r²SCAN+U shifted to the HSE06 gap gives MnP₂O₇ (P2₁/c) a refractive index at long wavelengths of 1.93, an electronic permittivity of 3.74, a refractive index at 589 nm of 2.03, a birefringence at long wavelengths of 0.116, a birefringence at 589 nm of 0.161 and a Abbe number of 12.

r²SCAN+U predicts that MgCr2O2(PO4)2 (P1) has an electron mass (along c) of 0.22 m_e.